Compound & Symmetry & Case & Functional & Remark & Result \\
\hline
bare Pnma-NiSi(010) (shortest cell edge along b) & - & surface Si atom (bonded to 4 Ni and Si, and to N of the adsorbate; level with the adsorbate-free surface's top heavy atom) beside intact adsorbed SiH3(NMe2), coverage 0.89 per nm² & r²SCAN ΔSCF on r²SCAN+rVV10 geometries & its lab check passed, but had no case like this; the thin slab distorts; the surface is metastable, as it has a lower form & Si 2p3/2 binding energy (referenced to the Fermi level, calibrated to one measured line) 100.20 eV; Si 2p3/2 core-level shift with respect to the substrate line 0.63 eV; Si 2p3/2 XPS shift due to initial-state effects, measured from the substrate's own peak 0.58 eV; ΔBE_final(Si 2p3/2) vs. substrate peak 0.05 eV \\
amorphous indium-zinc oxide (2:1 In:Zn) & - & Zn atom (bonded to 4 O; 2.39 Å from the defect) at interstitial H (charge -1; as a hydroxyl; nearest metals Zn at 2.4 Å, In at 2.8 Å, In at 2.9 Å, In at 3.0 Å and In at 3.1 Å) & LAK on r²SCAN geometries & such values missed their lab check; a learned potential made the glass; metals trap two of the electrons, and in HSE06 such forms are almost never as stable as charge +1 & C_Q (e²qQ/h) of ⁶⁷Zn -26.7 MHz \\
gaseous Hf(CH3O)3(HCOO) & - & - & ωB97X-D3(BJ) & - & electric dipole moment 0.76 D \\
InN (P63mc) with Ge on 2.78% of the In sites (8.9×10²⁰ cm⁻³) & - & periodic array of neutral dopants, at the undoped r2SCAN lattice, no spin-orbit coupling & HSE06 on r²SCAN geometries & not checked against measurements & Fermi level position above the CBM (pristine host, same electron density, compensating jellium) 1.596 eV \\
an adlayer of Cp on Al-terminated NiAl(100) & - & 1.49 nm² cell & RPBE//rev-vdW-DF2 & not checked against measurements & mean energy of formation per adsorbate from CH$_{4}$(g) and H$_{2}$(g) at 4.7 per nm² 6.66 eV \\
reaction MoCp2Cl2* + BH2* → MoCp2Cl* + BH2Cl* on Mo(110) & - & - & RPBE//rev-vdW-DF2 & further bonds break past the saddle & E$_{act}$ vs. separately adsorbed reactants 1.05 eV \\
Ir & Fm-3m & cleavage through a sheet of Pd on Ir sites in the (111) plane, 3.91 Pd per nm² or 1 per 4 primitive cells of the plane, neutral cell, cut between atomic planes 2.22 Å apart & RPBE on rescaled r²SCAN geometries & not checked against measurements & relaxed cleavage energy (sum over both faces) 3.82 J m-2 \\
vacant N site near the interface of Si$_{3}$N$_{4}$ on both polar faces of Al$_{0.25}$Ga$_{0.75}$N & - & 5.0 Å into the amorphous Si3N4 from interface 1, the metal face, (0001), of Al0.25Ga0.75N against Si3N4, total charge +1, reaction: among the atoms of the N vacancy + H2, a step that breaks Si-N, Si-N and H-H and forms H-Si, N-Si, Si-H, Si-H and Si-N & r²SCAN & one path at one site in one model; a more direct path may be much lower; the top is that of the reactants' approach, before the bond breaks; only H's modes are counted, with one too many at the saddle; not checked against measurements & ZPE correction to the forward barrier (H) -0.011 eV; zero-point correction to the forward migration or reaction barrier for ²H -0.007 eV; zero-point vibrational energy correction to the reverse activation barrier, ordinary hydrogen (¹H) -0.103 eV; zero-point shift of the backward barrier, ²H -0.073 eV; zero-point energy of the products minus that of the reactants, with hydrogen 0.093 eV; zero-point energy correction to the reaction energy, with deuterium 0.066 eV \\
magnesium and tantalum co-doped tetragonal-phase Hf$_{0.5}$Zr$_{0.5}$O$_{2}$ (P42/nmc), at 3.12% and 6.25% of cation sites, respectively & - & stress-free, one quasi-random Zr15Hf14Ta2MgO64 cell & r²SCAN & not checked against measurements; the tetragonal cell is distorted, and is tetragonal only on average & calculated bandgap energy (counting any defect levels) 4.34 eV \\
formation of cyclo[C(CH)CHCHCHCH]* and CO* from cyclo[C(CHCO)CHCHCHCH]* on the Rh(100) facet & - & - & RPBE//rev-vdW-DF2 & not checked against measurements & reaction energy relative to isolated adsorbed species, without coadsorbate interactions -0.74 eV \\
SiO$_{2}$(101) (α-cristobalite, 4.9 single silanols/nm²) & - & band of the O-H stretch of weakly hydrogen-bonded OH bonded to Si (one mode per cell) at the reacting site after the step O-HfCl3* + MeNH2 → O-HfCl2(NHMe)* + HCl (earlier: HfCl4 binds at O-H and loses Cl as HCl), 1.6 nm² cell & r²SCAN+rVV10 & such values missed their lab check in r2SCAN+rVV10; the product may have lower forms & ω$_{harm}$ 3794 cm^-1; harmonic band position after H → D exchange 2764 cm^-1 \\
hydroxyl-covered monoclinic HfO$_{2}$($\bar{1}$11) with OH densities of 2.3 nm⁻² (terminal) and 2.3 nm⁻² (bridging) & - & C atom (in C10H24N3W; bonded to 3 H and C; 4.8 Å above the adsorbate-free surface's top heavy atom; one of 3 alike) of the adsorbed product of the step O-H* + W(NtBu)2(NMe2)2 → O-W(NtBu)2(NMe2)* + HNMe2, coverage 0.76 per nm² & r²SCAN on r²SCAN+rVV10 geometries & the product may have lower forms & ground-state q$_{Bader}$(C) 0.01 e; q$_{Bader}$(C) with the core hole (hole charge included) -1.09 e; increase in the adsorbate's Bader electron population with the core hole (an overestimate of the charge transfer) 0.17; range (max − min) of C 1s shifts over like atoms in the initial-state approximation 0.08 eV \\
acid dissociation equilibrium [In(C$_{3}$H$_{4}$N$_{2}$)$_{2}$(H$_{2}$O)$_{4}$]³⁺ ⇌ [In(C$_{3}$H$_{4}$N$_{2}$)$_{2}$(OH)(H$_{2}$O)$_{3}$]²⁺ + H⁺ in water & - & ligand, in any protonation state: imidazole & r²SCAN-D4/SMD//B3LYP-D4 with no outer waters and a literature proton hydration energy & the same calculation in ωB97M-V/SMD missed its lab check; the method's mean absolute error on like measurements is 4.0 log units & ionisation constant pKa at 25 °C -0.2 \\
HZO (HfZrO$_{4}$) & No. 7 & yttrium on the hafnium site, polar orthorhombic phase, Hf and Zr in alternate (001) planes, charge +1, spin 1, about C1 symmetry, nucleus: Y with 7 O at 2.15 to 2.40 Å, part of the defect, 4.63 Å from the atom with the most spin & PBEsol on HSE06 geometries & a lower, rearranged state exists; the defect's images may have set the spin's place & N↑ − N↓ in the atom's Voronoi cell 0.003 electrons \\
4H-silicon carbide & - & silver on the silicon site, 4H polytype, charge +1, spin 1, on the hexagonal site of Si, about C1 symmetry, nucleus: C with 3 Si at 1.85 to 1.86 Å and 1 Ag at 2.15 Å, with the most spin, mean of 2 alike & DD-PBE0 on HSE06 geometries & - & isotropic ¹³C hyperfine coupling constant 19.2 MHz; anisotropic ¹³C HFC A$_{aniso}$ (A∥ = A$_{iso}$ + 2A_aniso) 19.4 MHz; N↑ − N↓ in the atom's Voronoi cell 0.423 electrons \\
Σ5 (210)[001] symmetric tilt GB in CsCl-type RuAl with Mo on Al sites & - & 0.84 solute atoms per nm² & r²SCAN & the solute's site lies off the boundary plane & minimum Mo–Ru separation 2.55 Å; minimum Mo–Al separation 2.86 Å; normal expansion relative to the clean grain boundary 0.02 Å \\
hydroxylated monoclinic ZrO2(-111), with 2.3 terminal OH, 2.3 bridging OH and 2.3 H2O per nm² & - & surface O atom (bonded to H and Zr, and to In of the adsorbate; accepting an H bond from O; 0.3 Å below the adsorbate-free surface's top heavy atom) beside the adsorbed product of the step O-H* + InMe3 → O-InMe2* + CH4, coverage 0.75 per nm² & r²SCAN ΔSCF on r²SCAN+rVV10 geometries & its lab check passed, but had no case like this; the product may have lower forms & E$_{B}$(O 1s) (adsorbate-free surface E$_{vac}$ = 0, calibrated to one experimental line) 536.30 eV; O 1s core-level shift with respect to the substrate line 1.79 eV; O 1s XPS shift due to initial-state effects, measured from the substrate's own peak 0.73 eV; ΔBE_final(O 1s) vs. substrate peak 1.06 eV \\
the aqueous cleavage of the Si-O bond of SiF-O at a corner of the cage Si4O6, whose other corners bear H (a cluster model of SiO2) by water (helped by H3PO4) & - & 3 further explicit waters, etchant at 1 mol/L, associative path & LC-ωPBE-D3(BJ)/SMD//B3LYP-D4 & this method missed its lab check & ΔG$_{RC}$ relative to isolated reactants (T = 25 °C) 23.6 kJ/mol; activation free energy from the separated reactants to the first transition state (Si–O bond formation) at 25 °C 33.8 kJ/mol; Gibbs free energy of the first intermediate (adduct) relative to the separated reactants at 25 °C 18.4 kJ/mol; G(TS2, 2 H transfers) − G(separated reactants) at 25 °C 31.9 kJ/mol; free energy of intermediate 2 (an adduct) with respect to the isolated reactants at 25 °C 20.4 kJ/mol; relative Gibbs energy of TS3 (Si-O scission and H transfer, 25 °C, separated reactants = 0) 22.1 kJ/mol \\
bare Nb(110) & - & etch step CHF3(g) → CHF (on 4 Nb) + 2 F (each on 3 Nb) (CHF3 breaking its C-F bond), 1.23 nm² cell & r²SCAN+rVV10 & - & fluorine-carbon distance in the transition-state geometry, for the bond that breaks 1.79 Å; lower bound on the imaginary frequency of the transition state 713 cm^-1 \\
the aqueous cleavage of the Si-O bond of SiF3-OSiF3 (a cluster model of SiO2) by water (helped by H3PO4) & - & 3 further explicit waters, etchant at 1 mol/L, associative path & PBE0-D3(BJ)/SMD//B3LYP-D4 & this method missed its lab check; the change with temperature is unreliable & base-10 logarithm of the per-bond Eyring rate in s⁻¹ at 80 °C and an etchant concentration of 1 mol L⁻¹ 5.7; base-10 logarithm of the per-bond Eyring rate in s⁻¹ at 160 °C and an etchant concentration of 1 mol L⁻¹ 5.2 \\
protonolysis reaction SiF2I2(g) + HI(g) → SiFI3(g) + HF(g) & - & - & transition-state theory with Eckart tunneling on ωB97M-V//ωB97X-D3(BJ) & this method missed its lab check on rates & log₁₀[k$_{∞}$(100 °C)/(cm³ molec⁻¹ s⁻¹)] -38.4; log₁₀[k$_{∞}$(200 °C)/(cm³ molec⁻¹ s⁻¹)] -33.2; log₁₀[k$_{∞}$(300 °C)/(cm³ molec⁻¹ s⁻¹)] -29.9; log₁₀[k$_{∞}$(400 °C)/(cm³ molec⁻¹ s⁻¹)] -27.5 \\
a-InGaZnO$_{4}$ surface at a coverage of 6.9 OH/nm² & - & band of the Al-O stretch of O bonded to Al, Ga and In (mixed with the In-O stretch of O bonded to Al, Ga and In; one mode per cell) at the reacting site before the step O-AlMe(OiPr)* + H2O → O-Al(OH)(OiPr)* + CH4 (earlier: AlMe2(OiPr) monomer binds at O-H and loses Me as CH4), 1.2 nm² cell & r²SCAN+rVV10 & such values missed their lab check in r2SCAN+rVV10; one small patch, and a learned potential made the glass & ω$_{harm}$ 750 cm^-1; harmonic band position after H → D exchange 748 cm^-1 \\
clean Ni(111) & - & ordered monolayer of the phosphonic acid C2H7O3P (R-PO(OH)2 → RPO3H* + ½ H2, R = ethyl), 3.21 molecules per nm², 1 per cell & optB88-vdW on rev-vdW-DF2 geometries & this kind of calculation missed its lab check; such changes were mostly too negative; noisy by about 0.05 eV & work function difference (coated minus uncoated) -1.33 eV \\
NO adlayer on the Si/Ti-terminated Ti$_{5}$Si$_{3}$(0001) surface & - & 1.44 nm² cell & r²SCAN+rVV10//rev-vdW-DF2 & not checked against measurements; the surface itself rearranges; at best metastable in rev-vdW-DF2; run without spin, with rev-vdW-DF2's change with spin added; the program warned about an electronic state; may be far too high, as forms that rebuild the surface were set aside & adsorption energy per adsorbate averaged over the adlayer, 9.0 per square nanometre, negative if bound -2.62 eV \\